DFT results

- transition state of the gas-phase oxidative addition Rh(hfac)(CO) + CH3OH → RhH(CH3O)(hfac)(CO), singlet path; hfac: hexafluoroacetylacetonate: ωB97X-D3(BJ) imaginary-mode wavenumber (magnitude) 1021 cm^-1, overall charge on the first reactant's atoms by Hirshfeld (stockholder) partitioning 0.15 e
- the transition state of the gas-phase abstraction Ru(acac)3 + CH3 → Ru(CH3C(O)CHC(CH2)O)(acac)2 + CH4, triplet path; acac: acetylacetonate: ωB97X-D3(BJ) imaginary-mode wavenumber (magnitude) 1683 cm^-1, overall charge on the first reactant's atoms by Hirshfeld (stockholder) partitioning -0.01 e, net spin population (α − β) on the first reactant moiety 1.46
- the transition state of the gas-phase protolysis MoCp2Cl2 + N2H4 → Mo(NH2NH)CpCl2 + CpH, triplet path, step 1 of 2: ωB97X-D3(BJ) imaginary-mode wavenumber (magnitude) 148 cm^-1, overall charge on the first reactant's atoms by Hirshfeld (stockholder) partitioning -0.36 e, net spin population (α − β) on the first reactant moiety 1.96
- ligand-exchange TS, RhCl3 + SiH3N(CH3)2 → Rh(N(CH3)2)Cl2 + SiH3Cl, in the gas phase, triplet path: ωB97X-D3(BJ) imaginary-mode wavenumber (magnitude) 92 cm^-1, overall charge on the first reactant's atoms by Hirshfeld (stockholder) partitioning -0.12 e, net spin population (α − β) on the first reactant moiety 2.00
- transition state of the gas-phase ligand metathesis of TiI4 with In(CH3)3 yielding Ti(CH3)I3 and In(CH3)2I, singlet path: ωB97X-D3(BJ) imaginary-mode wavenumber (magnitude) 77 cm^-1, overall charge on the first reactant's atoms by Hirshfeld (stockholder) partitioning 0.17 e
- transition state of the gas-phase protolysis Ti(N(CH3)2)2Cl2 + CH3OH → Ti(N(CH3)2)2(CH3O)Cl + HCl, singlet path: ωB97X-D3(BJ) imaginary-mode wavenumber (magnitude) 554 cm^-1, overall charge on the first reactant's atoms by Hirshfeld (stockholder) partitioning -0.05 e
- TS of the protolysis BBr3(g) + H2O2(g) → BBr2OOH(g) + HBr(g), singlet path: ωB97X-D3(BJ) imaginary-mode wavenumber (magnitude) 1196 cm^-1, overall charge on the first reactant's atoms by Hirshfeld (stockholder) partitioning -0.08 e
- transition state of the gas-phase protolysis Ir(MeCp)(cod) + N2H4 → Ir(NH2NH)(cod) + MeCpH, singlet path; MeCpH: 1-methylcyclopentadiene, cod: 1,5-cyclooctadiene: ωB97X-D3(BJ) imaginary-mode wavenumber (magnitude) 637 cm^-1, overall charge on the first reactant's atoms by Hirshfeld (stockholder) partitioning 0.06 e
- transition state of the gas-phase oxidative addition Ru(chd)(CO)2 + HF → RuH(chd)F(CO)2, singlet path; chd: 1,3-cyclohexadiene: ωB97X-D3(BJ) imaginary-mode wavenumber (magnitude) 1101 cm^-1, overall charge on the first reactant's atoms by Hirshfeld (stockholder) partitioning 0.28 e
- transition state for the protolysis reaction RuF5 + (CH3)3CNH2 → Ru((CH3)3CNH)F4 + HF in the gas phase, quartet path: ωB97X-D3(BJ) imaginary-mode wavenumber (magnitude) 309 cm^-1, length of the additional F-N bond between the two reactants 3.77 Å, F-N Mayer bond order (extra bond between the reactants) 0.13, overall charge on the first reactant's atoms by Hirshfeld (stockholder) partitioning -0.18 e, net spin population (α − β) on the first reactant moiety 2.80
- the first transition state in the aqueous cleavage of the Si-O bond of Si(OH)F2-OH by water, 3 further explicit waters, in pure water, associative path; at this point: Si-O forms: B3LYP-D4/C-PCM (remark: the vibrations don't confirm a saddle) abs(ν_imag) 12 cm^-1
- gas-phase transition state leading from RhCl(CO) and HF to the oxidative-addition product RhHClF(CO), triplet path: ωB97X-D3(BJ) imaginary-mode wavenumber (magnitude) 977 cm^-1, overall charge on the first reactant's atoms by Hirshfeld (stockholder) partitioning 0.22 e, net spin population (α − β) on the first reactant moiety 1.88